Calculations on Ni5Pd3Au6Al2 in C2 with SG4 (remark: doubtful: it includes the strain energy of another functional's geometry) yield an energy of mixing from Pd4Au3Al and Ni4Au3Al in the I4/mmm structure of 20.12 meV/atom.

Calculations on AlAu3NiPd3 in C2/c, monoclinic with PBEsol yield an energy of mixing from Pd4Au3Al and Ni4Au3Al in the I4/mmm structure of 21.35 meV/atom.